Computed values

The reaction Al-O-H* + InMe3 → Al-O-InMe2* + CH4 (next cycle's ligand exchange; following O-H* + AlMe3 → O-AlMe2* + CH4 and then O-AlMe2* + H2O → O-AlMe(OH)* + CH4 and then O-AlMe(OH)* + H2O → O-Al(OH)2* + CH4; the grafted Al is bonded to one O and one OH of the surface) on α-cristobalite SiO₂(101) slab with 4.9 single Si–OH groups per square nanometer of surface (simulation cell of area 1.63 nm²) was studied in r2SCAN+rVV10 (remark: not checked against measurements; the reference surface relaxed to a lower form; the starting fragment isn't quite the equation's), where its adsorption energy before reaction (negative if bound) equals -1.16 eV, its reaction energy (from the separated reactants to the separated products) equals -2.06 eV, its reaction energy (from the separated reactants to the adsorbed products, before desorption) equals -2.28 eV and its desorption energy of the gaseous product equals 0.22 eV.